- C14H8N6S2 [P-1]: HSE06 computed least direct gap 3.54 eV, computed band gap with spin-orbit coupling 3.48 eV
- Ba3SrBi2O9 [P-3m1]: HSE06 computed least direct gap 1.53 eV, computed band gap with spin-orbit coupling 1.47 eV, computed least direct gap with spin-orbit coupling 1.47 eV
- CsKPb₂Cl₆ [R3, no. 146]: HSE06 computed least direct gap 3.60 eV, computed band gap with spin-orbit coupling 2.39 eV, computed least direct gap with spin-orbit coupling 2.41 eV
- LaO(NO₃) [Pcca, no. 54]: HSE06 computed least direct gap 4.64 eV, computed band gap with spin-orbit coupling 4.60 eV
- Na₂Mg₂O₃ [P2₁/c, no. 14]: HSE06 computed least direct gap 4.23 eV, computed band gap with spin-orbit coupling 4.22 eV
- TbAgTe₂ [P4̄2₁m, no. 113]: r2SCAN+rVV10 (remark: 4f levels left out) computed least direct gap 1.09 eV, computed band gap with spin-orbit coupling 0.98 eV, computed least direct gap with spin-orbit coupling 1.01 eV
- BaCu2O4 [I41/a]: HSE06 computed least direct gap 2.25 eV, computed band gap with spin-orbit coupling 2.23 eV
- CsRbCuAs [P2₁/m, no. 11]: HSE06 computed least direct gap 1.66 eV, computed band gap with spin-orbit coupling 1.55 eV